{"formula": "Al2BP3", "sg": "P3m1", "case": "at 3 GPa", "xc": "WC", "calculated lowest direct band-gap energy E_dir [eV]": 1.327}
{"formula": "cubic perovskite strontium metasilicate", "case": "under 10 GPa pressure", "xc": "SG4", "calculated lowest direct band-gap energy E_dir [eV]": 4.195}
{"formula": "GeTiO4", "sg": "#9", "case": "(100) plane strained biaxially by -1%", "xc": "evGW0@PBEsol", "calculated lowest direct band-gap energy E_dir [eV]": 7.328}
{"formula": "lithia", "sg": "#136", "case": "(110) plane strained biaxially by -3.6%", "xc": "PBE0", "calculated lowest direct band-gap energy E_dir [eV]": 5.743}
{"formula": "ZnTa2O6", "sg": "P42/mnm", "case": "-3% uniaxial strain along [001]", "lab value": "unstrained ZnTa2O6 (Pbcn): band gap = 4.36 eV", "xc": "DD-r2SCANH", "calculated lowest direct band-gap energy E_dir [eV]": 5.065}
{"formula": "InGa3AlP5", "sg": "R3m", "xc": "rev-vdW-DF2", "calculated lowest direct band-gap energy E_dir [eV]": 0.838}
{"formula": "2H-AlAuO2", "xc": "HSE06 hybrid DFT", "calculated lowest direct band-gap energy E_dir [eV]": 2.757}
{"formula": "Sr3Ba3As2PBr3", "sg": "#8", "case": "(010) plane strained biaxially by +1.2%", "xc": "BEEF-vdW", "calculated lowest direct band-gap energy E_dir [eV]": 1.513}
{"formula": "Ti2CaO5", "sg": "#5", "xc": "r2SCAN meta-GGA", "calculated lowest direct band-gap energy E_dir [eV]": 3.195}
{"formula": "SnCuY3S7", "sg": "#173", "xc": "HSE06 hybrid DFT", "calculated lowest direct band-gap energy E_dir [eV]": 2.599}
{"formula": "Cd3HgTe4", "sg": "R3m", "case": "at 1 GPa", "lab value": "Cd0.75Hg0.25Te (alloy, F-43m): optical gap = 1.15 eV (film, electrodeposited as x = 0.72, annealed at 300 C with Hg loss, optical absorption)", "xc": "HSE06 hybrid DFT", "calculated lowest direct band-gap energy E_dir [eV]": 0.986}
{"formula": "YCuSe2", "sg": "P2/m", "case": "on the lattice of YCuS2", "xc": "HSE06 hybrid DFT", "calculated lowest direct band-gap energy E_dir [eV]": 1.688}